{"formula": "PbCoGdSi2", "sg": "Fmm2", "xc": "hybrid DFT (HSE06)", "total magnetic moment per atom [Bohr magnetons per atom]": 1.4}
{"formula": "Al2Co5Zr", "sg": "R-3m", "case": "in the VCo5Al2 lattice", "xc": "HISS", "remark": "doubtful: the cell isn't fully relaxed", "total magnetic moment per atom [Bohr magnetons per atom]": 0.6}
{"formula": "GaPtCr", "sg": "P3m1", "xc": "MS2", "total magnetic moment per atom [Bohr magnetons per atom]": 1.3}
{"formula": "Co5PdFe3Mn", "sg": "Pmm2", "xc": "DFT-LDA", "remark": "doubtful", "total magnetic moment per atom [Bohr magnetons per atom]": 1.1}
{"formula": "GaNiTlF6", "sg": "P312", "xc": "DFT-LDA", "total magnetic moment per atom [Bohr magnetons per atom]": 0.2}
{"formula": "SnMnTl4F12", "sg": "R-3m", "case": "pressurized to 6 GPa", "xc": "DFT (r2SCAN)", "total magnetic moment per atom [Bohr magnetons per atom]": 0.2}
{"formula": "CoK5SeO2", "sg": "P4/mmm", "xc": "AM05+U+SOC", "total magnetic moment per atom [Bohr magnetons per atom]": 0.2}
{"formula": "FeAg2CuO4", "sg": "P2/m", "case": "+4.5% shear strain between [010] and [001]", "xc": "DFT (r2SCAN)", "total magnetic moment per atom [Bohr magnetons per atom]": 0.4}
{"formula": "MnNiSrGe2", "sg": "I-4m2", "xc": "DFT (PBEsol)", "total magnetic moment per atom [Bohr magnetons per atom]": 0.5}
{"formula": "Fe7Co", "sg": "Fm-3m", "xc": "DFT (r2SCAN)", "total magnetic moment per atom [Bohr magnetons per atom]": 2.7}
{"formula": "AgCuCo6", "sg": "Pmm2", "case": "pressurized to 10 GPa", "xc": "DFT (PBEsol)", "total magnetic moment per atom [Bohr magnetons per atom]": 1.2}
{"formula": "CuAl2O4", "sg": "Fd-3m", "case": "+0.5% uniaxial strain along [111]", "xc": "DFT (r2SCAN)", "total magnetic moment per atom [Bohr magnetons per atom]": 0.1}
{"formula": "Ce4Ba3O9", "sg": "R3", "xc": "DFT (PBEsol)", "total magnetic moment per atom [Bohr magnetons per atom]": 0.2}
{"formula": "Cr2TiS6", "sg": "C2/m", "xc": "optB86b-vdW", "total magnetic moment per atom [Bohr magnetons per atom]": 0.5}
{"formula": "FeScC2", "sg": "Amm2", "xc": "r2SCAN+SOC", "total magnetic moment per atom [Bohr magnetons per atom]": 0.4}
{"formula": "AuPt4CrP", "sg": "P4/mmm", "xc": "DFT (r2SCAN)", "total magnetic moment per atom [Bohr magnetons per atom]": 0.6}
{"formula": "Mn4PAs3", "sg": "Pm", "xc": "DFT (PBEsol)", "total magnetic moment per atom [Bohr magnetons per atom]": 0.8}
{"formula": "SnGaIr2Fe4", "sg": "P-4m2", "case": "in the Fe4Ir2GaGe lattice", "xc": "LAK", "total magnetic moment per atom [Bohr magnetons per atom]": 1.5}
{"formula": "GaCo2Ir2Mn2Si", "sg": "P-4m2", "case": "under biaxial strain of +0.75% in the (001) plane", "xc": "HISS", "total magnetic moment per atom [Bohr magnetons per atom]": 1.3}
{"formula": "Al5Mn2La", "sg": "I4/mmm", "case": "in the HfMn2Al5 lattice", "xc": "DFT (PBEsol)", "total magnetic moment per atom [Bohr magnetons per atom]": 0.0}
{"formula": "FeAc2NaS6", "sg": "Fm-3m", "xc": "optB88-vdW", "total magnetic moment per atom [Bohr magnetons per atom]": 0.3}
{"formula": "NiZnO2", "sg": "Pmmm", "xc": "PBEsol+SOC", "total magnetic moment per atom [Bohr magnetons per atom]": 0.0}
{"formula": "L12 Fe3Ge", "case": "under uniaxial strain of +2% in the [001] direction, other dimensions fixed", "observed": "unstrained Fe3Ge (cubic, Pm-3m): saturation moment per atom = 1.65 μB", "xc": "SCAN+rVV10", "total magnetic moment per atom [Bohr magnetons per atom]": 1.9}
{"formula": "Pt3CoCa2", "sg": "R-3m", "xc": "PBEsol+SOC", "remark": "not the ground state", "total magnetic moment per atom [Bohr magnetons per atom]": 0.3}
{"formula": "BeMn3Te4", "sg": "P-4m2", "case": "+2.25% uniaxial strain along [110]", "xc": "DFT (r2SCAN)", "total magnetic moment per atom [Bohr magnetons per atom]": 0.0}
{"formula": "Fe2UP2", "sg": "P4/nmm", "case": "under biaxial strain of +1% in the (001) plane", "xc": "MS1", "total magnetic moment per atom [Bohr magnetons per atom]": 0.0}
{"formula": "HfCo3", "sg": "Pm-3m", "observed": "HfCo3 (C15, Fd-3m): saturation moment per atom = 0.09 μB", "xc": "DFT (PBEsol)", "total magnetic moment per atom [Bohr magnetons per atom]": 0.7}
{"formula": "FeCl2F6", "sg": "R-3", "case": "pressurized to 3 GPa", "xc": "rev-vdW-DF2", "total magnetic moment per atom [Bohr magnetons per atom]": 0.2}
{"formula": "MoCs2I3Br3", "sg": "P-3m1", "case": "under biaxial strain of -1% in the (0001) plane", "xc": "HSEsol", "total magnetic moment per atom [Bohr magnetons per atom]": 0.2}
{"formula": "Ba2CoNiSb2", "sg": "P-6m2", "xc": "DFT (PBEsol)", "total magnetic moment per atom [Bohr magnetons per atom]": 0.2}
{"formula": "MnCoCdSi", "sg": "P4mm", "case": "+3.6% biaxial strain in the (100) plane, other dimensions held", "xc": "DFT (PBEsol)", "total magnetic moment per atom [Bohr magnetons per atom]": 0.7}
{"formula": "Fe14AlGe", "sg": "Cmmm", "xc": "DFT (r2SCAN)", "total magnetic moment per atom [Bohr magnetons per atom]": 2.3}